Crystal	Symmetry	System	Functional	Remark	Result
beta-trisilicon tetranitride	P63/m, no. 176	hafnium–carbon defect pair (Hf(Si)–C(Si)), charge +1, spin 1/2, about C1 symmetry, nucleus: Hf with 5 N at 1.99 to 2.78 Å, part of the defect, 3.22 Å from the atom with the most spin	r²SCAN on HSE06 geometries	the isotropic part lacks core polarization	isotropic ¹⁷⁷Hf hyperfine coupling a -6.53 MHz; axial ¹⁷⁷Hf hyperfine coupling b (A∥ = a + 2b) -0.38 MHz
diffusion of the Si self-interstitial along the coincidence interface of Si-terminated CoSi2(111) with two sheets of graphene	-	3:7 surface unit cell match, twist angle 10.9°, graphene strain 0.1% and 0.1%	RPBE+D4	the same calculation in r2SCAN missed its lab check; an idealized interface; the defect's lowest form includes an antisite, and might come apart; its electronic state is unsure; its dispersion energy is unsure	segregation energy from the same defect in bulk CoSi2 (negative if bound) -1.57 eV
splitting of adsorbed Ta(CH3O)2(NH2) into adsorbed Ta(CH3O)2(NH) and one hydrogen adatom on the nitrogen-terminated (10-11) plane of epsilon-phase TaN	-	-	rev-vdW-DF2	this method missed its lab check; the barrier may be too low, as DFT didn't follow the whole path	activation barrier from the adsorbed reactant 0.59 eV
gas-phase ligand exchange between NbH2Cl3 and BH3 to form NbH3Cl2 and BH2Cl	-	-	collision-limit rate theory on PBE0-D3(BJ)//ωB97X-D3(BJ)	not checked against measurements; no saddle was found, and the real rate may be far lower; the pair may be trapped as a complex	log10 of an upper bound on the rate constant in cm³ molecule⁻¹ s⁻¹ (100 °C, high-pressure limit) -13.0; log10 of an upper bound on the rate constant in cm³ molecule⁻¹ s⁻¹ (200 °C, high-pressure limit) -12.1; log10 of an upper bound on the rate constant in cm³ molecule⁻¹ s⁻¹ (300 °C, high-pressure limit) -11.5; log10 of an upper bound on the rate constant in cm³ molecule⁻¹ s⁻¹ (400 °C, high-pressure limit) -11.0
4H-carborundum	P63mc, no. 186	sulfur–magnesium defect pair (S(C)–Mg(Si)), 4H polytype, charge 0, on the Si site with 4 C at 1.88 to 1.89 Å and the C site with 4 Si at 1.89 Å, atom: S with 3 Si at 2.15 to 2.16 Å and 1 Mg at 2.34 Å, part of the defect	r²SCAN ΔSCF	such values missed their lab check, which had only other elements	core-level S 2p binding-energy shift (relative to S on C's site at charge +2) -1.32 eV; initial-state part of the S 2p shift (relative to S on C's site at charge +2) -1.42 eV; final-state (screening) part of the S 2p shift (relative to S on C's site at charge +2) 0.10 eV
monoclinic hafnium dioxide	-	zirconium–indium defect pair (Zr(Hf)–In(Hf)), charge 0, spin 1/2, about C1 symmetry, nucleus: In with 7 O at 2.09 to 2.49 Å, part of the defect, 2.49 Å from the atom with the most spin	HSE	the isotropic part lacks core polarization	isotropic ¹¹⁵In hyperfine coupling a -128 MHz; axial ¹¹⁵In hyperfine coupling b (A∥ = a + 2b) 2.77 MHz
MFM capacitor at 0 V (ferroelectric: Pca21 Hf0.5Zr0.5O2 (111), both electrodes: Pt (111))	-	10 cation layers, ordered alloy, fcc Pt strained to match the film, abrupt interfaces, single domain, polarization referenced to cubic fluorite, layers numbered along the polarization direction	r²SCAN+rVV10	not checked against measurements; an electrode reconstructed	mean cation Bader charge in cation plane 1 2.62 e; mean cation Bader charge in cation plane 2 2.67 e; mean cation Bader charge in cation plane 3 2.67 e; mean cation Bader charge in cation plane 4 2.67 e; mean cation Bader charge in cation plane 5 2.67 e; mean cation Bader charge in cation plane 6 2.67 e
zinc-blende gallium(III) arsenide	-	vacancy–zinc defect pair (v(Ga)–Zn(Ga)), total spin moment of 2 μB in the 0 charge state and 1 μB in the -1 charge state	HISS	the same atoms are lower as another defect; it has rearranged away from the named sites; such values missed their lab check	relaxation energy (charge 0, from the geometry of charge -1) 0.62 eV; relaxation energy (charge -1, from the geometry of charge 0) 0.70 eV
5-atom Bi cluster on a free-standing MoS2 monolayer with 1/16 of the top-layer S atoms removed	-	lowest-lying isomer found, unreacted with the support	rev-vdW-DF2	the same calculation in r2SCAN+rVV10 missed its lab check; each separated part has a vacancy of its own	binding energy per atom against isolated adatoms (positive if bound) -0.55 eV; energy to detach one atom as an isolated adatom -0.38 eV; energy to split into adsorbed clusters of 3 and 2 atoms 1.51 eV
sapphire (aluminium oxide)	-	tungsten interstitial defect (W(i)), total spin moment of 2 μB in the +2 charge state and 1 μB in the +1 charge state	r²SCAN	-	mass-weighted displacement ΔQ between the charge states (+2/+1) 1.03 amu^½ Å; largest displacement of an atom between the charge states (+2/+1) 0.07 Å
HF2⁻-mediated Si–Si scission of SiH3-SiH3 (a cluster representing silicon) in aqueous medium	-	explicit solvation by 6 extra waters, 1 molar etchant, direct channel, not via an adduct	ωB97M-V/SMD//B3LYP-D4	this method missed its lab check; the change with temperature is unreliable	Gibbs energy barrier at 80 °C (largest rise from the reactants or any minimum reached first) 111.9 kJ/mol; log10 of the Eyring rate per bond in s⁻¹ (80 °C, 1 mol/L of etchant) -3.7
adsorbed Pd monomer at a type-B step (triangular microfacet) on Pt(111)	-	-	RPBE	the same calculation in r2SCAN+rVV10 missed its lab check on barriers; the program warned about an electronic state	hopping barrier on the upper terrace 0.177 eV; hopping barrier along the step's foot 0.377 eV; barrier for descending the step by a hop, from its upper edge 0.502 eV; barrier for descending the step by exchange, from its upper edge 0.851 eV; Ehrlich-Schwoebel barrier by exchange (descent saddle less terrace saddle) 0.560 eV
AlClI2(ads) on NiAl(100) with Al termination	-	-	rev-vdW-DF2	some starts fell apart, so it may be short-lived	shortest bond from adsorbate Al to surface Al 2.54 Å; shortest bond from adsorbate I to surface Al 2.73 Å; Al-Cl bond length within the adsorbate 2.13 Å; Al-I bond length within the adsorbate 2.77 Å
hydroxylated hexagonal La2O3(0001) (10.0 OH/nm²)	-	surface O atom (bonded to 3 La, and to Al of the adsorbate; 0.7 Å below the adsorbate-free surface's top heavy atom) beside the adsorbed product of the step O-H* + AlEt3 → O-AlEt2* + C2H6, θ = 0.83 nm⁻²	r²SCAN ΔSCF on r²SCAN+rVV10 geometries	its lab check passed, but had no case like this; one of several forms of this termination; the surface is metastable, as it has a lower form; the product may have lower forms; a little less sure, as it converged slowly	core-level O 1s binding energy (from the vacuum level of the adsorbate-free surface, calibrated to one measured line) 532.74 eV
substitutional CH at the Se site in a freestanding GaSe monolayer	-	-	r²SCAN+rVV10	-	most stable charge with Fermi level in mid gap -1 e
the reaction Al(CH3)3* → Al(CH3)2* + CH3* on Al/Ir-terminated IrAl(110) precovered with 7.8 CH3 per nm²	-	1.02 nm² cell	rev-vdW-DF2	this method missed its lab check on clean surfaces' barriers; the surface itself rearranges; the layer rearranges into a higher form than its reference, and a lower one may exist; getting through the layer probably has a higher barrier; no saddle was found on the path	energy of the proposed path's top relative to the gas-phase reactant 1.23 eV